gaseous CoH2, name: cobalt dihydride | ωB97M-V without VV10//ωB97X-D3(BJ) | dipole moment: 0.01 D
gaseous Hf(NMe2)(OMe), name: (dimethylamido)(methoxo)hafnium | ωB97M-V without VV10//ωB97X-D3(BJ) | dipole moment: 1.51 D
gaseous Ti(CH3)Cl3 | ωB97X-D3(BJ) | dipole moment: 1.74 D
an isolated pair of neutral S and Sc atoms, lowest electronic state found, positive if the Sc end is positive | scalar-relativistic r²SCAN | dipole moment (1 Å apart): 1.79 D | dipole moment (1.1 Å apart): 1.49 D | dipole moment (1.2 Å apart): -1.30 D | dipole moment (1.3 Å apart): 0.24 D | dipole moment (1.4 Å apart): 1.23 D | dipole moment (1.5 Å apart): 2.12 D